Compound & Symmetry & Case & Functional & Remark & Result \\
\hline
wurtzite Al0.75Sc0.25N with C on 4.17% of the anion sites and O on 4.17% of the anion sites & - & stress-free, one quasi-random Al36Sc12C2N44O2 cell, uniform polarization reversal through the layered hexagonal structure & DFT (r2SCAN) & not checked against measurements & switching barrier 123.2 meV per formula unit; energy of the reversed state relative to the start, with the dopants left in place 3.9 meV per formula unit; spontaneous polarization (half the charge switched along c) 110.3 μC/cm² \\
Si(100)-(2×1) surface with one NH2 and one H per dimer (all NH2 on the same side of the dimer row) & - & etch step (*Si)2(*SiH)Si(NH2) + HBr(g) → (*Si)2(*SiH)SiBr + NH3(g) (HBr replacing NH2), cell area 1.18 nm² & HSE06-D3(BJ)//r²SCAN+rVV10 with a ωB97M-V cluster correction & r2SCAN+rVV10 missed its lab check on barriers; a higher saddle may lie on the way; a lower path may exist; the saddle covers only a later part of the step; the saddle covers only part of the step & reverse barrier (from the adsorbed products) 0.49 eV \\
a 4-atom Nb cluster on α-cristobalite SiO2(101) with 4.9 single silanols per nm² & - & - & r²SCAN+rVV10 & a lower structure may have been missed; this method missed its lab check; reactions weren't searched for, so a lower one may exist & energy of a form that breaks surface bonds, relative to the lowest intact form -2.41 eV \\
TiAl3 (titanium trialuminide) & I4/mmm, tetragonal & D0₂₂, ideal shear in the (001)[010] system, relaxed (other stresses zero) & DFT (r2SCAN) & not checked against measurements & engineering shear strain at the peak stress 22.8 % \\